Computed values

Formula  Space group  System  Functional  Result
TiVSiGe  Pmm2  -  PBEsol  formation energy -0.4 eV per atom
WPtNi  Imm2  [001]–[100] shear strain: +1.2%  PBEsol  density of states within about 0.2 eV of the Fermi level 0.580 states/eV per atom; mean Fermi velocity 4.577 10⁵ m/s; energy relative to the unstrained cell 0.504 meV/atom; shear stress 0.984 GPa